When α-ZrNI (space group Pmmn, No. 59) (temperature: 900, bands: hse06, carriers: electrons, doping: 18) is calculated with AMSET without the carriers' screening of phonons (r²SCAN's bands fitted to HSE06's, without spin-orbit coupling), the n-type Seebeck coefficient S (n = 10¹⁸ cm⁻³, T = 900 K, AMSET) is -553 μV K⁻¹, the AMSET-calculated power factor (PF) at 900 K, maximised over electron concentration is 4.3 μW/(cm K²), the maximum n-type power factor along the best axis at 900 K (AMSET) is 7.0 μW/(cm K²), the n-type power factor anisotropy at 900 K (AMSET, best-axis peak over worst-axis value at the same doping) is 1000 and the ZT at optimal n-type doping (T = 900 K, assumed κL) is 0.33.